{"compound": "amorphous InGaZnO4 with a low mass density of 5.53 g cm⁻³", "system": "O atom (bonded to 3 In and 1 Ga; 3.33 Å from the defect) at an O vacancy (charge 0; the missing O was bonded to 3 In; nearest metals In at 1.8 Å, In at 2.3 Å, In at 2.3 Å, Ga at 3.6 Å and Zn at 3.6 Å)", "method": "LAK on r²SCAN geometries", "remark": "such values missed their lab check; a learned potential made the glass", "¹⁷O quadrupolar coupling constant C_Q [MHz]": -3.07}